Computed values

B1 LaN; HSE06; Hill-averaged Poisson ratio 0.261; vL (polycrystal) 5.884 km s⁻¹; vt (polycrystal) 3.346 km s⁻¹; θD from the mean sound velocity 418.9 K; vs measured: Debye temperature 300 K (B1, calorimetric, computed per mole of metal atoms, not per mole of all atoms, low-temperature specific heat)
Ni3AuO in Pm-3m; PBEsol; Hill-averaged Poisson ratio 0.381; vL (polycrystal) 4.923 km s⁻¹; vt (polycrystal) 2.159 km s⁻¹; θD from the mean sound velocity 325.5 K
WCd6 in Fm-3m; r2SCAN; Hill-averaged Poisson ratio 0.313; vL (polycrystal) 3.788 km s⁻¹; vt (polycrystal) 1.976 km s⁻¹; θD from the mean sound velocity 237.5 K
PtNi in Pmmn; PBEsol; Hill-averaged Poisson ratio 0.345; vL (polycrystal) 4.744 km s⁻¹; vt (polycrystal) 2.305 km s⁻¹; θD from the mean sound velocity 328.5 K
zinc-blende SrO; r2SCAN (remark: doubtful); Hill-averaged Poisson ratio 0.402; vL (polycrystal) 4.640 km s⁻¹; vs measured: SrO (cubic, Fm-3m): Poisson's ratio 0.21 (polycrystal, 293 K); SrO (phase not stated): longitudinal speed of sound 5.846 km/s (160 K, Hill average of single-crystal elastic constants)
YGaF6 in Fm-3m; PBEsol; Hill-averaged Poisson ratio 0.318; vL (polycrystal) 6.580 km s⁻¹; vt (polycrystal) 3.397 km s⁻¹; θD from the mean sound velocity 443.4 K
Sr3CaO4 in Pm-3m; PBEsol+U; Hill-averaged Poisson ratio 0.235; vL (polycrystal) 6.209 km s⁻¹; vt (polycrystal) 3.653 km s⁻¹; θD from the mean sound velocity 477.6 K
cubic antiperovskite Ca3GeO in Pm-3m; HSE06; Hill-averaged Poisson ratio 0.161; vL (polycrystal) 6.402 km s⁻¹; vt (polycrystal) 4.068 km s⁻¹; θD from the mean sound velocity 482.8 K
Sr3SnS in Pm-3m; r2SCAN; Hill-averaged Poisson ratio 0.208; vL (polycrystal) 4.246 km s⁻¹; vt (polycrystal) 2.577 km s⁻¹; θD from the mean sound velocity 257.0 K
Hf4GaSe8 in F-43m; PBEsol; Hill-averaged Poisson ratio 0.307; vL (polycrystal) 3.462 km s⁻¹; vt (polycrystal) 1.827 km s⁻¹; θD from the mean sound velocity 213.0 K
Tl2CdZnF6 in Fm-3m; PBEsol; Hill-averaged Poisson ratio 0.371; vL (polycrystal) 3.731 km s⁻¹; vt (polycrystal) 1.689 km s⁻¹; θD from the mean sound velocity 228.4 K
NaBaSnNbO6 in F-43m; PBEsol; Hill-averaged Poisson ratio 0.261; vL (polycrystal) 7.103 km s⁻¹; vt (polycrystal) 4.040 km s⁻¹; θD from the mean sound velocity 566.3 K